DFT results

Compound  Symmetry  System  Functional  Calculated Eg [eV]
CaReF6  R-3  +1% biaxial strain in the (11-20) plane  HSEsol  3.85